Calculated properties

Cs2Ag3I7 [Pm, No. 6] (gap: HSE06, wavelength: 589, thickness: 500) was studied in r2SCAN with spin-orbit coupling, by independent particles and with the shift to HSE06's gap (remark: rough), where its absorption coefficient at 589 nm with spin-orbit coupling equals 19.30 per μm.